DFT results

At the DFT-r2SCAN level, ruthenium diffusion via vacancies in B₂Ta (space group P6/mmm) (occupying the Ta lattice site, associated with a missing Ta atom) (remark: not checked against measurements; the ideal crystal is unstable in this method) shows a binding energy of the solute–vacancy pair (positive values mean binding) of -0.02 eV. According to RPBE//rev-vdW-DF2, SiH2Cl2 adsorbed on Si-terminated MnP-type RhSi(011) (axes b < a < c) precovered with 4.4 CH2CHCH2 per nm² (lateral cell area: 1.58 nm²) (remark: the same calculation in rev-vdW-DF2 missed its lab check on clean surfaces) has an adsorption energy E_ads (negative = bound) of 0.17 eV. According to DFT-r2SCAN, InAlP2 (P-4m2) with Be on 3.12% of the In sites (3.4×10²⁰ cm⁻³) (ordered alloy, periodic array of neutral dopants, at the undoped r2SCAN lattice, no spin-orbit coupling) (remark: not checked against measurements) has a free-hole density normalized to the dopant density (p/N_dop) of 1. According to rev-vdW-DF2, an adlayer of Me-amd on Co/Si-terminated CoSi₂(110) (1.62 nm² cell, Me-amd: N,N'-dimethylacetamidinate) has a φ (coverage 2.5 nm⁻²) of 2.67 eV, an average QTAIM (Bader) charge per adsorbate at 2.5 nm⁻² of -0.73 e, a φ (coverage 3.1 nm⁻²) of 2.47 eV, an average QTAIM (Bader) charge per adsorbate at 3.1 nm⁻² of -0.75 e, a φ (coverage 3.7 nm⁻²) of 2.23 eV and an average QTAIM (Bader) charge per adsorbate at 3.7 nm⁻² of -0.75 e. According to LAK on r²SCAN geometries, an O atom (bonded to 1 In, 1 Ga and 2 Zn at 1.87 to 2.22 Å) in amorphous In-Ga-Zn-O (In:Ga:Zn = 2:1:1) (no defects, quench #8) (remark: such values missed their lab check; a learned potential made the glass; the sign means little, as η is near 1) has a ¹⁷O quadrupole coupling constant (C_Q) of -3.01 MHz. According to B3LYP-D4/C-PCM, the fourth intermediate in the aqueous cleavage of the Si-O bond of SiF3-OSiH3 (a cluster model of SiO2) by OH⁻ (6 further explicit waters, etchant at 1 mol/L, associative path; at this point: adduct) has a Si–O distance to the leaving group of 1.975 angstrom. At the HSE06 on r²SCAN geometries level, an O atom (bonded to 4 Zn; 3.75 Å from the defect) at interstitial H (charge -1; as a hydroxyl; nearest metals Zn at 2.3 Å, Zn at 2.3 Å, Zn at 2.4 Å, Zn at 2.4 Å and Zn at 2.5 Å) in amorphous Ga-Zn oxide (Ga:Zn = 1:5) (remark: such values missed their lab check; a learned potential made the glass; it may ionize in a larger cell; metals trap two of the electrons, and in HSE06 such forms are almost never as stable as charge +1; includes a lasting rearrangement of the glass; the sign means little, as η is near 1) shows a ¹⁷O quadrupole coupling constant (C_Q) of 1.20 MHz. At the LAK on r²SCAN geometries level, an O atom (bonded to 1 Ga and 3 Zn at 1.86 to 2.11 Å) in amorphous In-Ga-Zn-O (In:Ga:Zn = 1:3:6) (no defects, quench #8) (remark: such values missed their lab check; a learned potential made the glass) shows a ¹⁷O quadrupole coupling constant (C_Q) of -2.11 MHz. According to HSE06-D3(BJ)//r²SCAN+rVV10 with a ωB97M-V cluster correction, the etch step Cl2(g) → Cl (held as an anion, near the surface but with no covalent bond to it) + Cl (on its neighbour Si and a further Ge), with the surface's Si-Ge parted (the first reaction of Cl2 near the Si-Si back bond of (*Ge)(*Si)SiCl2; once the site has reacted with 1 Cl2) on Si₀.₅Ge₀.₅(100)(2×1) with one Cl per dimer atom (A = 1.22 nm² per surface cell) (remark: not checked against measurements; includes the strain of a crowded layer; one random arrangement of the alloy) has an adsorption energy before reaction (negative if bound) of -0.21 eV and an energy of reaction, separated reactants to product of 0.70 eV. At the collision-limit rate theory on r²SCAN-D4//ωB97X-D3(BJ) level, the gas-phase abstraction Al(CH₃CH(CH₃)O)(CH₃)₂ + Br → Al(CH₃CH(CH₂)O)(CH₃)₂ + HBr (remark: no saddle was found, and the real rate may be far lower; the pair may be trapped as a complex) shows a decadic logarithm of an upper limit on the reaction rate constant in cm³ per molecule per second at 100 °C in the high-pressure limit of -14.3, a decadic logarithm of an upper limit on the reaction rate constant in cm³ per molecule per second at 200 °C in the high-pressure limit of -12.9, a decadic logarithm of an upper limit on the reaction rate constant in cm³ per molecule per second at 300 °C in the high-pressure limit of -12.0 and a decadic logarithm of an upper limit on the reaction rate constant in cm³ per molecule per second at 400 °C in the high-pressure limit of -11.3. According to r²SCAN+rVV10, a tetragonal P4mm PbTiO₃(001) ferroelectric capacitor with Rh(001) electrodes under short-circuit boundary conditions (16 cation planes thick, ending in TiO2 below and PbO above, fcc Rh strained to fit the film, abrupt single-domain model, polarized away from the top interface, planes counted from the interface that the polarization points away from) (remark: not checked against measurements) has a cation ⟨q_Bader⟩ in cation layer 7 of 1.43 e, a cation ⟨q_Bader⟩ in cation layer 8 of 2.31 e, a cation ⟨q_Bader⟩ in cation layer 9 of 1.44 e, a cation ⟨q_Bader⟩ in cation layer 10 of 2.31 e, a cation ⟨q_Bader⟩ in cation layer 11 of 1.43 e and a cation ⟨q_Bader⟩ in cation layer 12 of 2.31 e. At the one-shot HSE06 on r²SCAN+rVV10 orbitals and geometries level, a substrate-free ultrathin film of anatase-type TiO₂ (parent space group I41/amd, (101) orientation, 6 cation layers) (p(2×1), clean surfaces, 2 substitutional Sm at Ti sites with 1 O vacancy per 39 Å² cell, dopants in the surface cation layer) (remark: not checked against measurements; the k-mesh can miss a band edge; 4f levels left out) shows an ionization energy (IE) on the side nearer the dopant atoms of 6.85 eV and an ionization energy at the surface far from the dopants of 8.39 eV. According to ωB97X-D3(BJ), the reactant complex of the gas-phase ligand exchange HfH3I + SiH4 → HfH4 + SiH3I (singlet) has an interatomic distance R(Hf-I) for the bond cleaved during the reaction of 2.67 angstrom, a MBO(Hf–I) for the bond broken during the reaction of 1.12, an interatomic distance R(Si-H) for the bond cleaved during the reaction of 1.51 angstrom, a MBO(Si–H) for the bond broken during the reaction of 0.78, a Hf–H separation for the bond created by the reaction of 2.23 angstrom and a Mayer bond order of the Hf–H bond formed in the reaction of 0.15. At the r²SCAN on HSE06 geometries level, the fluorine–hydrogen complex (F_O–Hᵢ) in ferroelectric orthorhombic HfO₂ (charge -1, spin 1/2, on the O site with 3 Hf at a mean 2.10 Å, about C1 symmetry, nucleus: Hf with 6 O at 2.10 to 2.41 Å, 1 F at 2.13 Å and 1 H at 2.19 Å, 3.52 Å from the atom with the most spin) (remark: hardly checked against measurements for such a metal; this charge is never the stable one; the electron may be partly the host's own; the orbital term is left out, and may be large; the isotropic part lacks core polarization) shows a Hf-177 isotropic HFCC of 62.1 MHz and a dipolar ¹⁷⁷Hf hyperfine coupling constant T (A∥ = a_iso + 2T) of 5.96 MHz. At the DFT-PBEsol level, Cu substituting for Ta at the (11-22) twin boundary in WC-type TaN (one solute atom per 0.84 nm²) (remark: not checked against measurements; the solute relaxes over 1 Å off that site) shows a segregation energy at the most stable site, relative to a substitutional site in bulk TaN (negative = favorable segregation) of -2.03 eV. According to r²SCAN ΔSCF on r²SCAN+rVV10 geometries, a Cl atom (bonded to 2 Al) of intact adsorbed [AlMe2Cl]2 on (101) face of alpha-cristobalite SiO₂ carrying 4.9 hydroxyls per square nanometre as single silanols (surface concentration Γ = 0.61 nm⁻²) (remark: not checked against measurements; partly dissociated, with a bond stretched by over 18%) has a core-level Cl 2p3/2 binding-energy shift (relative to Cl bonded to 2 Al in gaseous [AlMe2Cl]2) of -0.80 eV, an initial-state part of the Cl 2p3/2 shift (relative to Cl bonded to 2 Al in gaseous [AlMe2Cl]2) of -0.25 eV and a final-state (screening) part of the Cl 2p3/2 shift (relative to Cl bonded to 2 Al in gaseous [AlMe2Cl]2) of -0.55 eV. According to HSE06 on r²SCAN geometries, an O atom (bonded to 1 In and 2 Ga; 3.82 Å from the defect) at an O vacancy holding one H (charge +1; as H on metal; the missing O was bonded to 1 In and 2 Ga; nearest metals Ga at 1.8 Å, Ga at 1.9 Å, In at 2.4 Å, Ga at 3.2 Å and Ga at 3.5 Å) in amorphous In-Ga-Zn-O (In:Ga:Zn = 1:4:1) (remark: such values missed their lab check; a learned potential made the glass) has a ¹⁷O quadrupole coupling constant (C_Q) of 5.67 MHz. At the LAK ΔSCF on r²SCAN geometries level, an In atom (neighbours O at 2.09, 2.09, 2.18, 2.26, 2.28 and 2.32 Å; nearest metal Ga at 3.03 Å; 2.67 Å from the defect) at an O vacancy (charge +2; the missing O was bonded to 2 In and 2 Ga; nearest metals Ga at 2.0 Å, Ga at 2.1 Å, In at 2.6 Å, In at 2.7 Å and In at 3.6 Å) in In-Ga-O in the amorphous phase (In:Ga at. ratio 3:1) (remark: not checked against measurements; a learned potential made the glass; without the cell's charged background, about 0.2 eV higher per unit of positive charge) shows an In 3d chemical shift in binding energy, referenced to the average of all In sites in the defect-free film of 0.17 eV. According to DFT-r2SCAN, Ni at the Rh/β-Si₃N₄ coincidence phase boundary, (111) plane of Rh against (0001) plane of β-Si₃N₄ (solute coverage 1 atom per 1.56 nm², 25:3 coincidence cell, 30° rotation, Si₃N₄ strained 2% and 2%) (remark: not checked against measurements; an idealized interface, with no sites tried inside the Si3N4; the host has moments that may be an artifact; the fracture surfaces are metastable; includes a transfer of charge that parted faces wouldn't have) has a fracture-surface segregation energy of a solute from a substitutional site in bulk Rh to the Si₃N₄ fracture surface, negative if bound of 0.19 eV. At the rev-vdW-DF2 level, an ordered monolayer of the phosphonic acid C4H11O3P (R-PO(OH)2 → RPO3H* + H*, R = butyl, H* on a surface anion) on bare tetragonal SrTiO3(001), SrO-ended (coverage 3.3 molecules nm⁻², 1 per surface cell) (remark: this kind of calculation missed its lab check; such changes were mostly too negative; protons moved, so the layer isn't quite the equation's product) shows a ΔΦ (vacuum level shift, no band bending) of 2.69 eV. According to PBE0-D3(BJ) on r²SCAN+rVV10 geometries, the reaction Te-O + NH3 → Te-NH2 + H-O of one molecule with one Te-O bond in non-crystalline TeO₂ (single 1.95 Å bond picked for low TS energy, attacked Te 4-fold coordinated by O, leaving O 2-fold coordinated by Te, bond angle at that O 134°) (remark: barely checked against measurements; a learned potential made the glass; probably about 0.2 eV too low, to judge by coupled cluster on molecules; leaves out any barrier to the bond's final parting) has a ΔE‡ (relative to the separated gas molecule and glass) of 0.55 eV and a barrier to reaction from the molecule's energetically most favourable state beside the bond of 0.53 eV. According to optB88-vdW//rev-vdW-DF2, CH₂C(CH₂)NCHCH* → CH₂C(CH₂)N* + C₂H₂* on the Ni/Si-terminated NiSi(010) surface (b < a < c) (remark: the same calculation in rev-vdW-DF2 missed its lab check) has an intrinsic activation energy of the surface step, from the adsorbed reactant of 0.77 eV. According to PBE0-D3(BJ)/SMD//B3LYP-D4, the breaking by water, helped by NH₃, of the Si-Si bond of an edge SiHF-Si on a ten-atom silicon cage capped with H (a (100)-face cluster model of silicon), in aqueous solution (explicit solvation by 3 further H2O, 1 mol dm⁻³ etchant, by an associative mechanism) (remark: this method missed its lab check) has a Gibbs energy change ΔG for forming the prereaction complex from the separated reactants at 25 °C of 32.2 kJ/mol, a free energy of TS1 (Si–O formation with H transfer) relative to the isolated reactants at 25 °C of 29.2 kJ/mol, a Gibbs free energy of the first intermediate (adduct) relative to the separated reactants at 25 °C of 11.3 kJ/mol, a relative free energy of the bond-cleaved second intermediate bearing a new group on its center (25 °C, sum of isolated reactants set to zero) of 18.6 kJ/mol, a free energy of the third activated complex (H transfer) relative to the sum of the individual reactant free energies at 25 °C of 20.4 kJ/mol and a relative Gibbs energy of the post-reaction complex (25 °C, separated reactants as zero) of -51.3 kJ/mol. At the DFT-HSE06 level, Ag on Al's site in alpha-Al2O3 (space group R-3c) (charge -1, spin 1/2, about C1 symmetry, nucleus: O with 3 Al at 1.77 to 1.89 Å and 1 Ag at 2.10 Å, 2.1 Å from the atom with the most spin) shows a principal component of A(¹⁷O) with the smallest absolute value of -2.18 MHz, an intermediate-magnitude principal value of the ¹⁷O hyperfine tensor of -2.26 MHz, a largest-magnitude principal value of the ¹⁷O hyperfine tensor of -18.1 MHz and a core contribution to the ¹⁷O Fermi contact term of 3.79 MHz.